Computed values

r2SCAN+U+rVV10 shifted to the HSE06 gap run on Tl4CrI6 (thallium chromium iodide) (P4/mnc) finished: long-wavelength refractive index = 2.35, electronic part of the relative permittivity (ε_el) = 5.54, refractive index at 589 nm = 2.49, optical anisotropy Δn in the long-wavelength limit = 0.001, optical birefringence at 589 nm = 0.005, direct-transition absorption onset at α = 1 × 10⁴ cm⁻¹ = 3.16 eV
r2SCAN+rVV10 shifted to the HSE06 gap run on elpasolite cesium sodium gadolinium chloride finished: long-wavelength refractive index = 1.64, electronic part of the relative permittivity (ε_el) = 2.68, refractive index at 589 nm = 1.66, Abbe number V_d = 55, direct-transition absorption onset at α = 1 × 10⁴ cm⁻¹ = 6.39 eV, theoretical absorption onset energy minus bandgap = 0.07 eV
r2SCAN shifted to the HSE06 gap run on Na1 P2 S6 Sm1 (P21/c) finished: long-wavelength refractive index = 2.34, electronic part of the relative permittivity (ε_el) = 5.48, refractive index at 589 nm = 2.45, optical anisotropy Δn in the long-wavelength limit = 0.095, optical birefringence at 589 nm = 0.109, Abbe number V_d = 17
r2SCAN shifted to the HSE06 gap run on Cl1 H3 O3 Zn2 (Pnma) finished: long-wavelength refractive index = 1.70, electronic part of the relative permittivity (ε_el) = 2.90, refractive index at 589 nm = 1.72, optical anisotropy Δn in the long-wavelength limit = 0.011, optical birefringence at 589 nm = 0.012, Abbe number V_d = 53
r2SCAN+rVV10 shifted to the HSE06 gap run on C20H16Cl2O4 (P-1) finished: long-wavelength refractive index = 1.82, electronic part of the relative permittivity (ε_el) = 3.31, refractive index at 589 nm = 1.89, optical anisotropy Δn in the long-wavelength limit = 0.530, optical birefringence at 589 nm = 0.651, Abbe number V_d = 12
r2SCAN+rVV10 shifted to the HSE06 gap run on GaRhSe3 (gallium rhodium selenide) (P21/m) finished: long-wavelength refractive index = 3.29, electronic part of the relative permittivity (ε_el) = 10.8, refractive index at 589 nm = 4.18, optical anisotropy Δn in the long-wavelength limit = 0.361, optical birefringence at 589 nm = 0.810, direct-transition absorption onset at α = 1 × 10⁴ cm⁻¹ = 1.70 eV
r2SCAN+rVV10 shifted to the HSE06 gap run on C15H13N3O2 (P-1) finished: long-wavelength refractive index = 1.80, electronic part of the relative permittivity (ε_el) = 3.24, refractive index at 589 nm = 1.85, optical anisotropy Δn in the long-wavelength limit = 0.339, optical birefringence at 589 nm = 0.386, Abbe number V_d = 20
r2SCAN+rVV10 shifted to the HSE06 gap run on Rb2HgPuCl6 (rubidium mercury plutonium chloride) (P-1) finished: long-wavelength refractive index = 1.94, electronic part of the relative permittivity (ε_el) = 3.77, refractive index at 589 nm = 1.65, optical anisotropy Δn in the long-wavelength limit = 0.111, optical birefringence at 589 nm = 0.253, direct-transition absorption onset at α = 1 × 10⁴ cm⁻¹ = 1.29 eV